First-principles data

r²SCAN gives LuCuO<sub>2</sub> (R-3m, No. 166) an effective mass of electrons of 0.68 m_0. r²SCAN gives WPd<sub>4</sub> (R-3m, No. 166) a V/N of 15.0 Å^3/atom. r²SCAN gives TaV<sub>2</sub>W<sub>2</sub>Si<sub>10</sub> (I4/mmm, No. 139) an electronic DOS in a window of about ±0.4 eV centered on the Fermi energy of 0.266 states/eV per atom. B3LYP gives a P<sub>O</sub> center in CaOF (C2/m, No. 12) (1 of 8 replaced) a calculated widest band gap in the vicinity of the Fermi level of 2.046 eV, a calculated E<sub>gap</sub> (HOMO-LUMO) of 1.863 eV, a net spin magnetization integrated over the cell of 1 μ_B and a max. atomic spin moment m<sub>s</sub> of 0.302 μ_B.